Computed values

Task: estimate the DD-RSH-CAM result for a Siᵢ center in rhombohedral dibismuth tritelluride.
Answer: distance from the Si atom to its nearest neighbour, Te (charge +4) 2.51 Å and distance from the Si atom to its nearest neighbour, Te (charge +2) 2.56 Å

Task: estimate the harmonic transition-state theory on rev-vdW-DF2 result for the reaction Hf(CH3O)(MeCp)2(NH)* + H* → Hf(MeCp)2(NH)* + CH3OH* on Hf/N-terminated HfN(100) (remark: this method missed its lab check on barriers; a much lower path may exist; only an estimate, as no saddle converged).
Answer: log10 of the forward rate constant in s⁻¹ (200 °C, per site at unit coverages) -18.0, log10 of the forward rate constant in s⁻¹ (300 °C, per site at unit coverages) -12.5 and log10 of the forward rate constant in s⁻¹ (400 °C, per site at unit coverages) -8.7

Task: estimate the r2SCAN result for a Ga atom (bonded to 4 O; 3.77 Å from the defect) at interstitial H (charge +1; as a hydroxyl; nearest metals Ga at 2.3 Å, Ga at 2.6 Å, In at 2.7 Å, Zn at 3.0 Å and Ga at 3.2 Å) in amorphous In-Ga-Zn oxide (In:Ga:Zn = 1:4:1) (remark: such values missed their lab check; a learned potential made the glass).
Answer: quadrupole coupling C_Q of ⁷¹Ga 15.9 MHz and field-gradient asymmetry η 0.10

Q: What does r2SCAN molecular dynamics give for the recoil ejection of Ti from the surface of initially bare TiN(100) slab with O in place of N at 5.6 per nm² (outward kick perpendicular to the surface on the Ti atom (3 Ti-N plus 2 Ti-O surface bonds, 0.27 Å below the top atom), 0.71 nm² supercell at 0 K, one trajectory after 7.839 eV recoil)?
A: The magnetic moment within the Ti's atomic spheres (at 9.51 fs) is 0.85 μB, the magnetic moment within the Ti's atomic spheres (at 20.18 fs) is 1.33 μB, the magnetic moment within the Ti's atomic spheres (at 32.49 fs) is 1.71 μB, the magnetic moment within the Ti's atomic spheres (at 44.83 fs) is 2.01 μB, the magnetic moment within the Ti's atomic spheres (at 61.64 fs) is 2.31 μB and the magnetic moment within the Ti's atomic spheres (at 84.1 fs) is 2.42 μB.

Task: estimate the r2SCAN+rVV10//rev-vdW-DF2 result for the elementary step SiH₃N(CH₃)₂* → SiH₂N(CH₃)₂* + H* on NiSi(111) (Ni/Si termination, CO precoverage 8.6 nm⁻²) (periodic surface cell of 1.16 square nanometres) (remark: the same calculation in rev-vdW-DF2 missed its lab check on clean surfaces' barriers; the surface itself rearranges; the barrier may be too high, as the path starts above the reactants' lowest state; the layer rearranges into a higher form than its reference, and a lower one may exist).
Answer: activation barrier from the adsorbed reactant 0.97 eV

Q: What does HSE06 ΔSCF on r2SCAN geometries give for an In atom (with a share of the trapped electrons; neighbours O at 2.20, 2.28 and 2.45 Å; H at 2.43 Å; nearest metal Zn at 3.08 Å; 1.79 Å from the defect) at an O vacancy holding one H (charge -1; as H on metal; the missing O was bonded to 2 In, 1 Ga and 1 Zn; nearest metals In at 1.8 Å, In at 2.2 Å, Ga at 2.4 Å, Zn at 2.8 Å and Zn at 3.4 Å) in amorphous 2:1:3 indium-gallium-zinc oxide (remark: not checked against measurements; a learned potential made the glass; it may ionize in a larger cell; metals trap two of the electrons, and in HSE06 such forms are almost never as stable as charge +1; includes a lasting rearrangement of the glass; without the cell's charged background, about 0.2 eV higher per unit of positive charge)?
A: The core-level In 3d binding-energy shift (relative to its element's mean in the defect-free film) is -0.52 eV.

Task: estimate the PBEsol on HSE06 geometries result for the Ga_Mg–Na_Mg pair in magnesium monoxide (MgO) (charge -1, spin 1/2, about C2v symmetry, nucleus: Mg with 6 O at 2.07 to 2.14 Å, 4.15 Å from the atom with the most spin, mean of 2 alike) (remark: this charge is never the stable one; the isotropic part lacks core polarization).
Answer: isotropic ²⁵Mg hyperfine coupling a -8.59 MHz and axial ²⁵Mg hyperfine coupling b (A∥ = a + 2b) -0.27 MHz

Task: estimate the binary-encounter-Bethe (BEB) theory on G0W0 levels//ωB97X-D3(BJ) result for gaseous ZnHMe (name: hydrido(methyl)zinc) (remark: not checked against measurements).
Answer: total electron-impact ionization cross section at 12 eV 0.287 Å², total electron-impact ionization cross section at 15 eV 1.06 Å², total electron-impact ionization cross section at 20 eV 2.55 Å², total electron-impact ionization cross section at 30 eV 4.66 Å², total electron-impact ionization cross section at 50 eV 6.37 Å² and total electron-impact ionization cross section at 70 eV 6.79 Å²

Task: estimate the PBEsol result for amorphous Ru54Ta36C10 (melt-quenched) (remark: a learned potential made the glass).
Answer: density of states at the Fermi level 0.74 states/(eV atom)

Q: What does PBEsol on HSE06 geometries give for the F_O–Zr_Hf pair in ferroelectric orthorhombic hafnium(IV) oxide (charge 0, spin 1/2, on the O site with 3 Hf at a mean 2.10 Å, about C1 symmetry, nucleus: Hf with 7 O at 2.04 to 2.26 Å, 3.48 Å from the atom with the most spin) (remark: hardly checked against measurements for such a metal; the electron may be partly the host's own; the isotropic part lacks core polarization)?
A: The isotropic ¹⁷⁷Hf hyperfine coupling a is 7.22 MHz and the axial ¹⁷⁷Hf hyperfine coupling b (A∥ = a + 2b) is -0.28 MHz.

Task: estimate the r2SCAN result for Al-substituting Ta at the [001] symmetric tilt Σ5 (310) grain boundary in CsCl-type IrAl (substitutional at the most open Al site, one solute per 0.85 nm²) (remark: not checked against measurements).
Answer: segregation energy from a substitutional site in bulk IrAl (negative if bound) -1.69 eV

Task: estimate the r2SCAN on r2SCAN+rVV10 geometries result for the reaction Si-N + HCl → Si-Cl + H-N of one molecule with one Si-N bond in silicon-rich amorphous SiN:H containing 13 at.% hydrogen (modeled as Si₅₂N₅₆H₁₆) (single representative site, d(Si–N) = 1.75 Å, attacked Si coordination: 1 H + 3 N, leaving N coordination: 3 Si, ∠Si–N–Si = 108° and 133° to the breaking bond) (remark: the same calculation in r2SCAN+rVV10 missed its lab check on reaction energies; the glass is a bond-switching model).
Answer: reaction energy (from the free gas and the empty glass, negative if favourable) 0.47 eV

Task: estimate the r2SCAN result for a Ga atom (bonded to 4 O at 1.82 to 1.89 Å) in amorphous Ga-Zn oxide (Ga:Zn = 2:1) (defect-free, quenched sample 8) (remark: such values missed their lab check; a learned potential made the glass).
Answer: quadrupole coupling C_Q of ⁷¹Ga 17.8 MHz and field-gradient asymmetry η 0.31

Task: estimate the HSE06 result for a Mo_Al center in aluminium nitride (AlN) (total spin moment of 4 μB in the -1 charge state and 5 μB in the -2 charge state) (remark: such values missed their lab check).
Answer: emission width at 0 K (hole capture at charge -2) 0.46 eV

Q: What does r2SCAN on r2SCAN+rVV10 geometries give for reacted SiMe2(NMe2)2 (split into C6H17N2Si (on N and Si) and H (on N)) on bare β-Si₃N₄ (0001) surface (areal coverage of 0.67 per square nanometer) (remark: the surface is metastable, as it has a lower form; other products may be lower)?
A: The shift of the vacuum level by the adsorbate (relative to the adsorbate-free surface) is -1.37 eV.

Q: What does r2SCAN give for an O atom (neighbours Zn at 1.81 Å (which has 3 O), Ga at 1.86 Å (4 O), Zn at 1.99 Å (4 O); 2.44 Å from the defect) at an O vacancy (charge +2; the missing O was bonded to 1 Ga and 3 Zn; nearest metals Ga at 2.1 Å, Zn at 2.4 Å, Zn at 2.4 Å, Zn at 2.6 Å and Zn at 3.3 Å) in amorphous Ga-Zn oxide (Ga:Zn = 1:2) (remark: such values missed their lab check; a learned potential made the glass; includes a lasting rearrangement of the glass)?
A: The quadrupole coupling C_Q of ¹⁷O is 4.70 MHz and the field-gradient asymmetry η is 0.48.